Computed values

r²SCAN predicts that the (010) surface of Hf3Cu4Ga4 intermetallic [No. 71] has an E_surf of 1.80 J m⁻².